We ran r2SCAN on phosphorus on the Ni sublattice at the Σ3 (112)[1-10] symmetric tilt grain boundary in NiAl with the CsCl structure (areal solute density 4.98 atoms/nm²) (remark: the solute changed the boundary's structure) and found that its min. P-Ni interatomic distance, d_min is 2.19 Å, its min. P-Al interatomic distance, d_min is 2.43 Å, its phosphorus solute charge by Bader partitioning is -1.70 e and its solute-induced expansion normal to the boundary (relative to the clean boundary) is 0.28 Å.